Task: estimate the DFT-r2SCAN result for a-HfO2/a-InGaZn4O7 interface with a nearby oxygen vacancy (d = 0.9 Å from interface 2 into a-InGaZn4O7, first shell 1 Hf / 1 In / 2 Zn) (remark: one site in one model; shallow levels aren't counted; a nearby site is lower; a lower state of another sort isn't counted; a lower structure may be missing).
Answer: stable charge with the Fermi level at the VBM of amorphous InGaZn4O7 2 e and stable charge with the Fermi level at the CBM of amorphous InGaZn4O7 0.00 e

Task: estimate the HISS result for Sn on Zn's site with added H near the interface of amorphous Al2O3 on amorphous InGaZn4O7 (0.3 Å into the amorphous InGaZn4O7 from interface 1) (remark: one site in one model; shallow levels aren't counted; its depth differs with its charge).
Answer: stable charge with the Fermi level at the VBM of amorphous InGaZn4O7 3 e and stable charge with the Fermi level at the CBM of amorphous InGaZn4O7 1 e